Computed values

crystal & symmetry & method & bulk modulus [GPa] \\
\hline
NiCuBi2 & P-3m1 & HSE06 & 84 \\
NaIrS2 & P-3m1 & PET-OMAD-S (machine-learned potential) & 74 \\